DFT results

## Hg2CdSe2S in Cmc21, electrons
r2SCAN+SOC results
remark: The undoped crystal's own electrons and holes change the coefficient by 10 μV/K or more up to 10¹⁸ per cm³ at 600 K and up to 10¹⁹ at 900 K, and the second set's often at heavier doping and lower temperature too. Those values hang on the gap, and on giving electrons and holes the same relaxation time. r2SCAN usually makes a gap too narrow. HSE06 gives these bands a gap of 0.54 eV
600 K Seebeck coefficient when doped to 1e+18 carriers per cubic centimeter: -110 μV K⁻¹
600 K Seebeck coefficient when doped to 1e+19 carriers per cubic centimeter: -80 μV K⁻¹

## BaAgInSe3 in P21/m, monoclinic, free carriers (electrons)
HSE06+SOC results
600 K Seebeck coefficient when doped to 1e+18 carriers per cubic centimeter: -373 μV K⁻¹
600 K Seebeck coefficient when doped to 1e+19 carriers per cubic centimeter: -190 μV K⁻¹
600 K Seebeck coefficient when doped to 1e+20 carriers per cubic centimeter: -90 μV K⁻¹

## Sr2PO3N in Pnma, electrons
r2SCAN+SOC results
600 K Seebeck coefficient when doped to 1e+18 carriers per cubic centimeter: -494 μV K⁻¹
600 K Seebeck coefficient when doped to 1e+19 carriers per cubic centimeter: -299 μV K⁻¹
600 K Seebeck coefficient when doped to 1e+20 carriers per cubic centimeter: -125 μV K⁻¹

## SrHfGeO5 in C2/c, monoclinic, mobile holes (h⁺)
r2SCAN+SOC results
600 K Seebeck coefficient when doped to 1e+18 carriers per cubic centimeter: 739 μV K⁻¹
600 K Seebeck coefficient when doped to 1e+19 carriers per cubic centimeter: 541 μV K⁻¹
600 K Seebeck coefficient when doped to 1e+20 carriers per cubic centimeter: 342 μV K⁻¹
600 K Seebeck coefficient when doped to 1e+21 carriers per cubic centimeter: 141 μV K⁻¹

## β-Rb2C2O4, mobile holes (h⁺)
r2SCAN+SOC results
remark: The holes are so heavy that they may hop rather than move in bands, which the calculation assumes
600 K Seebeck coefficient when doped to 1e+18 carriers per cubic centimeter: 812 μV K⁻¹
600 K Seebeck coefficient when doped to 1e+19 carriers per cubic centimeter: 613 μV K⁻¹
600 K Seebeck coefficient when doped to 1e+20 carriers per cubic centimeter: 415 μV K⁻¹
600 K Seebeck coefficient when doped to 1e+21 carriers per cubic centimeter: 217 μV K⁻¹

## ScAlO3 perovskite in Pnma, electrons
HSE06+SOC results
600 K Seebeck coefficient when doped to 1e+18 carriers per cubic centimeter: -794 μV K⁻¹
600 K Seebeck coefficient when doped to 1e+19 carriers per cubic centimeter: -596 μV K⁻¹
600 K Seebeck coefficient when doped to 1e+20 carriers per cubic centimeter: -398 μV K⁻¹
600 K Seebeck coefficient when doped to 1e+21 carriers per cubic centimeter: -204 μV K⁻¹

## SrNb2O6 in C2/m, holes
r2SCAN+SOC results
600 K Seebeck coefficient when doped to 1e+18 carriers per cubic centimeter: 819 μV K⁻¹
600 K Seebeck coefficient when doped to 1e+19 carriers per cubic centimeter: 620 μV K⁻¹
600 K Seebeck coefficient when doped to 1e+20 carriers per cubic centimeter: 423 μV K⁻¹
600 K Seebeck coefficient when doped to 1e+21 carriers per cubic centimeter: 232 μV K⁻¹

## Rb2TiF6 in P63mc, hexagonal, free carriers (electrons)
r2SCAN+SOC results
remark: The electrons are so heavy that they may hop rather than move in bands, which the calculation assumes
600 K Seebeck coefficient when doped to 1e+18 carriers per cubic centimeter: -910 μV K⁻¹
600 K Seebeck coefficient when doped to 1e+19 carriers per cubic centimeter: -712 μV K⁻¹
600 K Seebeck coefficient when doped to 1e+20 carriers per cubic centimeter: -514 μV K⁻¹
600 K Seebeck coefficient when doped to 1e+21 carriers per cubic centimeter: -313 μV K⁻¹

## ordered In1.5Al0.5F3 in Fmmm, orthorhombic, free carriers (electrons)
r2SCAN+SOC results
600 K Seebeck coefficient when doped to 1e+18 carriers per cubic centimeter: -649 μV K⁻¹
600 K Seebeck coefficient when doped to 1e+19 carriers per cubic centimeter: -451 μV K⁻¹
600 K Seebeck coefficient when doped to 1e+20 carriers per cubic centimeter: -256 μV K⁻¹
600 K Seebeck coefficient when doped to 1e+21 carriers per cubic centimeter: -83 μV K⁻¹

## BaSi(PO4)2 in C2/m, monoclinic, mobile holes (h⁺)
r2SCAN+SOC results
600 K Seebeck coefficient when doped to 1e+18 carriers per cubic centimeter: 752 μV K⁻¹
600 K Seebeck coefficient when doped to 1e+19 carriers per cubic centimeter: 554 μV K⁻¹
600 K Seebeck coefficient when doped to 1e+20 carriers per cubic centimeter: 355 μV K⁻¹
600 K Seebeck coefficient when doped to 1e+21 carriers per cubic centimeter: 159 μV K⁻¹

## MgGa2SnAs4 in I-42m, tetragonal, free carriers (electrons)
HSE06+SOC results
600 K Seebeck coefficient when doped to 1e+18 carriers per cubic centimeter: -270 μV K⁻¹
600 K Seebeck coefficient when doped to 1e+19 carriers per cubic centimeter: -121 μV K⁻¹
600 K Seebeck coefficient when doped to 1e+20 carriers per cubic centimeter: -91 μV K⁻¹

## corundum-type Mg4Ta2O9, mobile holes (h⁺)
HSE06+SOC results
600 K Seebeck coefficient when doped to 1e+18 carriers per cubic centimeter: 773 μV K⁻¹
600 K Seebeck coefficient when doped to 1e+19 carriers per cubic centimeter: 575 μV K⁻¹
600 K Seebeck coefficient when doped to 1e+20 carriers per cubic centimeter: 378 μV K⁻¹
600 K Seebeck coefficient when doped to 1e+21 carriers per cubic centimeter: 191 μV K⁻¹

## C2H4AgN5O5 in Cc, monoclinic, mobile holes (h⁺)
HSE06+SOC results
remark: The holes are so heavy that they may hop rather than move in bands, which the calculation assumes
600 K Seebeck coefficient when doped to 1e+18 carriers per cubic centimeter: 793 μV K⁻¹
600 K Seebeck coefficient when doped to 1e+19 carriers per cubic centimeter: 595 μV K⁻¹
600 K Seebeck coefficient when doped to 1e+20 carriers per cubic centimeter: 397 μV K⁻¹
600 K Seebeck coefficient when doped to 1e+21 carriers per cubic centimeter: 199 μV K⁻¹

## Ca2WO5 in P21/c, electrons
HSE06+SOC results
600 K Seebeck coefficient when doped to 1e+18 carriers per cubic centimeter: -772 μV K⁻¹
600 K Seebeck coefficient when doped to 1e+19 carriers per cubic centimeter: -573 μV K⁻¹
600 K Seebeck coefficient when doped to 1e+20 carriers per cubic centimeter: -376 μV K⁻¹
600 K Seebeck coefficient when doped to 1e+21 carriers per cubic centimeter: -182 μV K⁻¹

## KErO2 in R-3m, holes
r2SCAN+SOC results
600 K Seebeck coefficient when doped to 1e+18 carriers per cubic centimeter: 815 μV K⁻¹
600 K Seebeck coefficient when doped to 1e+19 carriers per cubic centimeter: 617 μV K⁻¹
600 K Seebeck coefficient when doped to 1e+20 carriers per cubic centimeter: 422 μV K⁻¹
600 K Seebeck coefficient when doped to 1e+21 carriers per cubic centimeter: 242 μV K⁻¹

## ordered Cd0.5Zn0.5Te0.5Se0.5 in I212121, orthorhombic, mobile holes (h⁺)
r2SCAN+SOC results
remark: The undoped crystal's own electrons and holes change the coefficient by 10 μV/K or more up to 10¹⁸ per cm³ at 900 K, and the second set's often at heavier doping and lower temperature too. Those values hang on the gap, and on giving electrons and holes the same relaxation time. r2SCAN usually makes a gap too narrow. HSE06 gives these bands a gap of 1.41 eV
600 K Seebeck coefficient when doped to 1e+18 carriers per cubic centimeter: 567 μV K⁻¹
600 K Seebeck coefficient when doped to 1e+19 carriers per cubic centimeter: 372 μV K⁻¹
600 K Seebeck coefficient when doped to 1e+20 carriers per cubic centimeter: 196 μV K⁻¹
600 K Seebeck coefficient when doped to 1e+21 carriers per cubic centimeter: 76 μV K⁻¹

## Ba3(AsO4)2 in R-3m, rhombohedral, free carriers (electrons)
HSE06+SOC results
600 K Seebeck coefficient when doped to 1e+18 carriers per cubic centimeter: -468 μV K⁻¹
600 K Seebeck coefficient when doped to 1e+19 carriers per cubic centimeter: -274 μV K⁻¹
600 K Seebeck coefficient when doped to 1e+20 carriers per cubic centimeter: -107 μV K⁻¹

## double perovskite Ca2ScSbO6, free carriers (electrons)
HSE06+SOC results
600 K Seebeck coefficient when doped to 1e+18 carriers per cubic centimeter: -605 μV K⁻¹
600 K Seebeck coefficient when doped to 1e+19 carriers per cubic centimeter: -409 μV K⁻¹
600 K Seebeck coefficient when doped to 1e+20 carriers per cubic centimeter: -230 μV K⁻¹
600 K Seebeck coefficient when doped to 1e+21 carriers per cubic centimeter: -96 μV K⁻¹

## Ba3(BO3)(PO4) in P63mc, hexagonal, mobile holes (h⁺)
r2SCAN+SOC results
600 K Seebeck coefficient when doped to 1e+18 carriers per cubic centimeter: 689 μV K⁻¹
600 K Seebeck coefficient when doped to 1e+19 carriers per cubic centimeter: 491 μV K⁻¹
600 K Seebeck coefficient when doped to 1e+20 carriers per cubic centimeter: 292 μV K⁻¹
600 K Seebeck coefficient when doped to 1e+21 carriers per cubic centimeter: 101 μV K⁻¹

## In4SnS8 in R3m, rhombohedral, free carriers (electrons)
r2SCAN+SOC results
remark: The undoped crystal's own electrons and holes change the coefficient by 10 μV/K or more up to 10¹⁸ per cm³ at 900 K, and the second set's often at heavier doping and lower temperature too. Those values hang on the gap, and on giving electrons and holes the same relaxation time. r2SCAN usually makes a gap too narrow. HSE06 gives these bands a gap of 1.26 eV
600 K Seebeck coefficient when doped to 1e+18 carriers per cubic centimeter: -354 μV K⁻¹
600 K Seebeck coefficient when doped to 1e+19 carriers per cubic centimeter: -172 μV K⁻¹
600 K Seebeck coefficient when doped to 1e+20 carriers per cubic centimeter: -57 μV K⁻¹

## BiCuO2 in P21/m, monoclinic, free carriers (electrons)
HSE06+SOC results
600 K Seebeck coefficient when doped to 1e+18 carriers per cubic centimeter: -496 μV K⁻¹
600 K Seebeck coefficient when doped to 1e+19 carriers per cubic centimeter: -300 μV K⁻¹
600 K Seebeck coefficient when doped to 1e+20 carriers per cubic centimeter: -127 μV K⁻¹

## K2B12H12 in Fm-3, cubic, free carriers (electrons)
HSE06+SOC results
600 K Seebeck coefficient when doped to 1e+18 carriers per cubic centimeter: -514 μV K⁻¹
600 K Seebeck coefficient when doped to 1e+19 carriers per cubic centimeter: -318 μV K⁻¹
600 K Seebeck coefficient when doped to 1e+20 carriers per cubic centimeter: -139 μV K⁻¹

## ilmenite-type ZnSiO3 in R-3, rhombohedral, free carriers (electrons)
r2SCAN+SOC results
600 K Seebeck coefficient when doped to 1e+18 carriers per cubic centimeter: -454 μV K⁻¹
600 K Seebeck coefficient when doped to 1e+19 carriers per cubic centimeter: -261 μV K⁻¹
600 K Seebeck coefficient when doped to 1e+20 carriers per cubic centimeter: -98 μV K⁻¹

## Ba2CdAs2 in Cmc21, orthorhombic, free carriers (electrons)
HSE06+SOC results
600 K Seebeck coefficient when doped to 1e+18 carriers per cubic centimeter: -367 μV K⁻¹
600 K Seebeck coefficient when doped to 1e+19 carriers per cubic centimeter: -184 μV K⁻¹
600 K Seebeck coefficient when doped to 1e+20 carriers per cubic centimeter: -77 μV K⁻¹